Computed values

[mBEEF] CaFeC [P4/nmm], (100) surface, 12.0 Å film (remark: doubtful: it includes the strain energy of another functional's geometry): specific surface energy = 1.44 J/m^2
[HSE] ZrTaC2 [Pmmn], (010) surface, 6.8 Å film (remark: doubtful: it includes the strain energy of another functional's geometry): specific surface energy = 1.60 J/m^2
[GGA-PBEsol] TaWGe2Si2 [P4/mmm], (110) surface, 4.6 Å film: specific surface energy = 2.03 J/m^2
[optB88-vdW] Ti₅WRu₄ (101) [P4/mmm], 9.0 Å thin film (remark: doubtful: it includes the strain energy of another functional's geometry): specific surface energy = 3.11 J/m^2
[HSE] PdAu₂Al₆ (100) [Immm], 6.3 Å thin film (remark: doubtful: it includes the strain energy of another functional's geometry): specific surface energy = 1.32 J/m^2
[GGA-PBEsol] WSi (101) [P4/nmm], 11.0 Å thin film: specific surface energy = 2.87 J/m^2
[HSE] GeO₂ (110) [C2/m], 11.3 Å thin film: specific surface energy = 1.76 J/m^2
[SCAN+rVV10] CdZn2Se2Te [P3m1], (11-20) surface, 8.4 Å film (remark: doubtful: it includes the strain energy of another functional's geometry): specific surface energy = 0.40 J/m^2
[GGA-PBEsol] IrSb₂ (001) [P2₁/c], 9.1 Å thin film: specific surface energy = 1.15 J/m^2
[vdW-DF-cx] Ca₂GaSi (010) [Amm2], 6.6 Å thin film (remark: doubtful: it includes the strain energy of another functional's geometry): specific surface energy = 1.22 J/m^2
[PET-OMat-S (machine-learned potential)] Ni₄CuAl₃ (110) [P4/mmm], 8.1 Å thin film: specific surface energy = 1.61 J/m^2
[DFT-LDA] Ca₃Pd₂Ga₃Ge (101̄0) [P6̄2m], 18.8 Å thin film (remark: doubtful: it includes the strain energy of another functional's geometry): specific surface energy = 1.19 J/m^2